DFT results

AuPd3Zr8 (P4/mmm) / r²SCAN / volume: 20 Å^3/atom
LaYRh4Si4 (P4/mmm) / r²SCAN / ρ × λ (worst axis): 19.2 ×10⁻¹⁶ Ω m²
MnLaSrSbO6 (Pc) / r2SCAN+U / splitting between the top valence band and the next same-spin band: 0.00 eV
LaMg2GeN (Cmcm) / r²SCAN / Mg quadrupolar coupling constant CQ (absolute value): 9.76 MHz / position of the highest-frequency peak in the magnesium NQR spectrum: 2.91 MHz / electric field gradient (EFG) Vzz at germanium nuclei: 2.86 ×10²¹ V/m² / Ge quadrupolar asymmetry parameter ηQ: 0.57 / Ge quadrupolar coupling constant CQ (absolute value): 13.5 MHz / position of the highest-frequency peak in the germanium NQR spectrum: 2.20 MHz
UMg2Tl3S6 (C2/m) / r²SCAN / m*_DOS (electrons): 5.4 mₑ / conduction-band effective DOS at 300 K: 3.1e+20 cm^-3 / splitting between the lowest CB and the next like-spin CB: 0.01 eV / valence band DOS mass: 22 mₑ / effective density of states in the valence band at 300 K: 2.7e+21 cm^-3 / splitting between the top valence band and the next same-spin band: 0.15 eV
Ba4ScNb3O12 (Im-3m) / HSE / calculated energy band gap: 0.0 eV
V2HfO6 (C2/m) / r2SCAN+U / splitting between the top valence band and the next same-spin band: 0.01 eV
AlPtSr2 (Amm2) / r²SCAN / formation enthalpy: -0.7 eV per atom
TiLiNa2Cl6 (P1) / r2SCAN+U / on-site magnetic moment m_Ti: 0.84 Bohr magnetons
Al8Zn3CdS16 (R3m) / r²SCAN / mean Bader atomic volume of cadmium: 18.9 Å³ / mean Bader atomic volume of zinc: 13.5 Å³ / mean Bader atomic volume of aluminum: 4.6 Å³ / mean Bader atomic volume of sulfur: 26.1 Å³
SnSc2NiO6 (R3) / r2SCAN+U / ab-plane effective electron mass: 0.58 mₑ / electron effective mass along [001]: 0.51 mₑ
Ga8Pt6Si (R-3) / r²SCAN / electronic density of states N(EF) with SO coupling: 0.19 per eV per atom
AcCa2LiSe4 (P2/m) / r2SCAN+rVV10 / volume: 27 Å^3/atom
Mg2Sc6N (Fm-3m) / r²SCAN / shear modulus of elasticity: 47.2 GPa / modulus of elasticity in tension: 114 GPa / Poisson's ratio ν: 0.21 / density ρ: 2.90 g/cm^3 / B: 65.1 GPa / elastic anisotropy (universal index): 0.78
BaGeWO6 (P-31c) / r²SCAN / W 5d PDOS per atom integrated over occupied states: 3.0 / centroid of the occupied W 5d PDOS (E_VBM = 0): -3.91 eV / O 2p PDOS per atom integrated over occupied states: 5.0 / centroid of the occupied O 2p PDOS (E_VBM = 0): -2.07 eV
Sr2Cu3Ge (Fmmm) / r²SCAN / formation enthalpy: -0.2 eV per atom